First-principles data

According to r²SCAN, GaSnTaO6 (space group P-31c) has a shear modulus of 105 GPa, a Young's modulus of 272 GPa, a Poisson ratio of 0.29, a density of 7.75 g/cm³, a hydrostatic bulk modulus of 214 GPa and a universal anisotropy index of 0.14.

At the r²SCAN+U level, CrRhSnO6 (space group P42nm) shows a shear modulus of 102 GPa, a Young's modulus of 265 GPa, a Poisson ratio of 0.30, a density of 6.36 g/cm³, a hydrostatic bulk modulus of 221 GPa and a universal anisotropy index of 2.1.

At the r²SCAN level, Gd3Ni6Si2 (space group Im-3m) shows a shear modulus of 68.2 GPa, a Young's modulus of 172 GPa, a Poisson ratio of 0.27, a density of 8.69 g/cm³, a hydrostatic bulk modulus of 122 GPa and a universal anisotropy index of 0.22.

At the r²SCAN+U level, NaMnGe2O6 (space group C2/c) shows a shear modulus of 47.5 GPa, a Young's modulus of 122 GPa, a Poisson ratio of 0.28, a density of 4.56 g/cm³, a hydrostatic bulk modulus of 86.1 GPa and a universal anisotropy index of 1.4.